Simulation summary

According to DFT-PBE, Cu3Au-type Ni3Mn has a N(E) within ~0.4 eV of EF of 1.009 states/eV per atom, a spin polarization near the Fermi level of 14.66 % and a largest on-site spin moment of 3.050 μ_B. Experiment gives Ni3Mn (Pm-3m) an ordered moment of 3.18 μB (Cu3Au type, ordered, for Mn, 298 K, neutron diffraction).
According to PET-OMat-S (machine-learned potential), tetragonal ordered Al0.25In0.5Ga0.25Te (space group I422, no. 97) (remark: doubtful: the cell and its end members may not have kept one structure) has a ΔH_mix relative to In3GaTe4 (I422) and Al3GaTe4 (I422) of 114.4 meV atom⁻¹.
According to DFT-r2SCAN, a neutral copper antisite on the aluminum site in rhombohedral CuAl (space group R-3m, no. 166) (32-atom cell) (remark: doubtful) has a N(E) within ~0.4 eV of EF of 0.306 states/eV per atom.
At the DFT-PBEsol level, cubic FeRu (110) (space group Pm-3m, no. 221) (10.5 Å film) (remark: doubtful: it includes the strain energy of another functional's geometry) shows a surface formation energy of 2.7 J/m^2.
According to BLYP, a neutral oxygen interstitial in cuprite (Cu2O) (24-atom cell) (remark: doubtful: the moment doesn't fit the electron count, so bands are partly filled on this k-mesh) has a total spin moment per cell of 1.809 μ_B and a largest on-site spin moment of 0.353 μ_B.
At the PET-OMat-S (machine-learned potential) level, HfZrN (space group Pmn21) shows a volume per atom of 16 A^3/atom.
According to PET-MAD-S 1.6 (machine-learned potential), wurtzite AlN (space group P63mc) has a heat of formation of -1.6 eV/atom. Experimentally, AlN (P63mc) has a formation enthalpy of -76.1 kcal/mol (298 K, dissociation pressure).
According to DFT-PBE, monoclinic CoOsSb4 (110) (space group P2/m, no. 10) (11.3 Å film) has an E_vac − EF of 4.5 eV.
At the DFT-PBE level, a two-dimensional crystal of PtSTe (remark: doubtful) shows an ionisation energy of 6.3 eV.
At the DFT-PBEsol level, B substituting for Ge in ilmenite-type MnGeO3 (space group R-3) (1 in 8) shows an energy of substitution of -0.6 eV.
At the PBE+U level, beta-V2Mn2O7 (110) (5.1 Å film) shows a magnetization M of 0.9 μB/atom.
According to r²SCAN+rVV10, the (110) surface of BSb (space group F-43m) (5.6 Å film) has a computed band gap Eg of 0.0 eV.
According to DFT-PBEsol, CoNiGeSi (space group P21/m) has a minimum nearest-neighbour distance of 2.232 Å.
According to LAK, cubic Ag2O (111) (5.6 Å film) has an ionisation energy of 5.5 eV.
At the DFT-PBE level, orthorhombic Ru2WZr3Si3 (space group Amm2, no. 38) shows a heat of formation of -0.8 eV/atom.
According to MACE-MPA-0 (machine-learned potential), trigonal AlCuAg (space group P3m1, no. 156) has a volume per atom of 15 A^3/atom.
According to DFT (LDA), orthorhombic RhCeAs (010) (space group Pnma, no. 62) (8.6 Å film) has a surface formation energy of 1.5 J/m^2.
According to SevenNet-0 (machine-learned potential), monoclinic ordered Sc0.875In0.125N (space group C2/m, no. 12) has a heat of formation of -1.7 eV/atom.
According to DFT (LDA), a two-dimensional crystal of 3R-MoSSe (1 layer) has a cleavage energy of 0.3 J/m^2.
According to DFT-PBE, EuGe2-type CaSi2 (space group P-3m1, no. 164) has a N(E) within ~0.4 eV of EF of 0.173 states/eV per atom.
At the DFT-PBE level, a neutral boron interstitial in c-BN (32-atom cell) shows a largest displacement of a host atom of 0.695 Å.
According to HSE06@PBE, hexagonal GeC (space group P6_3/mmc, no. 194) has a computed band gap Eg of 1.0 eV.
According to MACE-MPA-0 (machine-learned potential), trigonal ZrSiC2 (space group P3m1, no. 156) has a heat of formation of 0.1 eV/atom.
According to DFT-r2SCAN, Pd2TeSe3 (space group P21) (remark: doubtful: it includes the strain energy of another functional's geometry) has a heat of formation of -0.3 eV/atom.
At the DFT-PBEsol level, F substituting for N (next to 3 Ti and 3 Zr) in Zr2Ti2CN3 (space group R-3m) (1 in 12) shows a N(E) within ~0.4 eV of EF of 0.333 states/eV per atom.
At the DFT-PBEsol level, tetragonal NbTaN (100) (space group P4/nmm, no. 129) (6.2 Å film) shows an average nearest-neighbor distance of 2.096 Å, a z_max − z_min of the slab's atomic positions of 4.844 Å and a minimum nearest-neighbour distance of 2.009 Å.
According to HSE06@PBE, a two-dimensional crystal of monoclinic ordered Sn0.5Ge0.5SSe (space group Pm, no. 6) (1 layer) has a computed minimum direct energy gap of 1.131 eV.
At the DFT-r2SCAN level, monoclinic MoHfGa2O8 (space group Cm, no. 8) (remark: doubtful) shows a hole conductivity effective mass (directional harmonic mean) of 3.861 mₑ.
At the PBE+D3(BJ) level, hexagonal VCrS4 (space group P-6m2, no. 187) shows a unit cell dimension a of 3.069 Å and a lattice constant c of 11.68 Å.
According to PBE+D3(BJ), trigonal Ga4N2PAs (space group P3m1, no. 156) has a N(E) within ~0.4 eV of EF of 0.076 states/eV per atom.
According to PET-OMat-S (machine-learned potential), a neutral vacancy on the aluminum sublattice (site 2 of 2) in rhombohedral SnAl2PbO6 (space group R3, no. 146) (40-atom cell, from the pure elements) has an E_form of 6.8 eV.
At the DFT-PBE level, the (001) surface of LaNiBN (space group P4/nmm) (14.9 Å film) shows an E_vac − EF of 2.3 eV.